Calculated properties

Q: What does GGA-PBEsol give for H atoms randomly occupying interstitial sites in cobalt monosilicide (space group P2_13, no. 198) (c = 12.0/100 per lattice site)?
A: The d_min(H–H) is 2.85 Å, the smallest separation between any hydrogen atom and its nearest cobalt neighbour is 1.63 Å, the smallest separation between any hydrogen atom and its nearest silicon neighbour is 2.01 Å, the d_min(Co–Co) is 2.69 Å, the smallest separation between any cobalt atom and its nearest silicon neighbour is 2.27 Å and the d_min(Si–Si) is 2.59 Å.

Task: estimate the GGA-PBEsol result for randomly placed interstitial H atoms in TiSi2 (space group Fddd) (11.9 per 100 lattice sites).
Answer: d_min(H–H) 2.36 Å, smallest separation between any hydrogen atom and its nearest titanium neighbour 1.80 Å, smallest separation between any hydrogen atom and its nearest silicon neighbour 1.68 Å, d_min(Ti–Ti) 3.14 Å, smallest separation between any titanium atom and its nearest silicon neighbour 2.47 Å and d_min(Si–Si) 2.41 Å

Task: estimate the GGA-PBEsol result for H atoms randomly occupying interstitial sites in rhodium (space group Fm-3m, no. 225) (c = 2.9/100 per lattice site).
Answer: d_min(H–H) 2.69 Å, smallest separation between any hydrogen atom and its nearest rhodium neighbour 1.91 Å and d_min(Rh–Rh) 2.63 Å

Q: What does GGA-PBEsol give for randomly placed interstitial H atoms in Co (space group P63/mmc) (3.1 per 100 lattice sites, begun with parallel moments)?
A: The d_min(H–H) is 4.27 Å, the smallest separation between any hydrogen atom and its nearest cobalt neighbour is 1.76 Å and the d_min(Co–Co) is 2.37 Å.

Task: estimate the GGA-PBEsol result for H atoms randomly occupying interstitial sites in tungsten (space group Im-3m, no. 229) (c = 3.0/100 per lattice site).
Answer: d_min(H–H) 2.72 Å, smallest separation between any hydrogen atom and its nearest tungsten neighbour 1.82 Å and d_min(W–W) 2.64 Å

Q: What does GGA-PBEsol give for random substitution of nitrogen by hydrogen in dimolybdenum nitride (space group I4_1/amd, no. 141) (3.1 defects per 100 lattice sites, i.e. 9% of the N sublattice) (remark: the perfect host distorts too; even the perfect host changes shape in PBEsol, so it may not keep this structure)?
A: The d_min(H–H) is 2.78 Å, the smallest separation between any hydrogen atom and its nearest nitrogen neighbour is 2.87 Å, the smallest separation between any hydrogen atom and its nearest molybdenum neighbour is 1.93 Å, the d_min(N–N) is 2.76 Å, the smallest separation between any nitrogen atom and its nearest molybdenum neighbour is 2.06 Å and the d_min(Mo–Mo) is 2.65 Å.

Task: estimate the GGA-PBEsol result for H atoms randomly occupying interstitial sites in copper (space group Fm-3m, no. 225) (c = 12.0/100 per lattice site).
Answer: d_min(H–H) 2.52 Å, smallest separation between any hydrogen atom and its nearest copper neighbour 1.78 Å and d_min(Cu–Cu) 2.45 Å

Task: estimate the GGA-PBEsol result for random substitution of carbon by hydrogen in tungsten carbide (space group P-6m2, no. 187) (11.8 defects per 100 lattice sites, i.e. 24% of the C sublattice) (remark: not fully relaxed).
Answer: d_min(H–H) 1.92 Å, smallest separation between any hydrogen atom and its nearest carbon neighbour 2.16 Å, smallest separation between any hydrogen atom and its nearest tungsten neighbour 1.79 Å, d_min(C–C) 2.76 Å, smallest separation between any carbon atom and its nearest tungsten neighbour 2.10 Å and d_min(W–W) 2.60 Å

Q: What does GGA-PBEsol give for randomly placed H atoms on N sites in HfN (space group Fm-3m) (2.9 per 100 lattice sites, or 6% of the N sites)?
A: The d_min(H–H) is 3.20 Å, the smallest separation between any hydrogen atom and its nearest nitrogen neighbour is 3.14 Å, the smallest separation between any hydrogen atom and its nearest hafnium neighbour is 2.19 Å, the d_min(N–N) is 3.13 Å, the smallest separation between any nitrogen atom and its nearest hafnium neighbour is 2.19 Å and the d_min(Hf–Hf) is 3.12 Å.